First-principles data

r²SCAN predicts that Li2NbMoO4 (P-6m2) has an atomic volume of 9 A^3/atom.
GGA-PBE gives CuCa3 (Pnma, orthorhombic) a formation energy from the elements of -0.1 eV/atom.
r²SCAN gives FeCs2O3 (C2/c, monoclinic) a total magnetic moment per atom of 0.0 μ_B/atom.
r2SCAN+rVV10 predicts that AlMn2NaO6 (C2/m, monoclinic) has a modulus of elasticity in shear of 52 GPa and a modulus of elasticity of 128 GPa.